First-principles data

r2SCAN+rVV10 predicts that potassium tetraiodozincate in P21/m has a magnetization M of 0.0 Bohr magnetons per atom.

r²SCAN gives YCo6P4 in P-6m2 a maximum local magnetic moment of 0.78 Bohr magnetons, a μ_0M_s of 0.00 T, a magnitude of the spin polarisation P at the Fermi energy of 0.00 % and an energy by which FM order is favored over the best competing order of -11 meV per magnetic atom.

r2SCANh gives Be8Cd8Si16BiAs31 in P1 a cell volume per atom of 21 Å³ per atom.

HSEsol predicts that Cd8Al8Sb7PTe8 in P1 has a calculated E_g of 1.8 eV.

r²SCAN gives a (10-14)-oriented surface of Ca7ZnZr8(BO3)16 in R-3 a γ_surf of 0.9 J m⁻².

r²SCAN predicts that a (111)-oriented surface of tetragonal pentatantalum trisilicide has a γ_surf of 2.5 J m⁻².

r²SCAN predicts that ErRhGe in Pnma has a compression modulus of 134 GPa.

r²SCAN predicts that PtAs in P-3m1 has a ρ of 11.56 g/cm^3, an energy relative to competing phases of 54 meV per atom, a cohesive energy of 4.67 eV atom⁻¹ and a density of states at the Fermi level of 0.36 per eV per atom.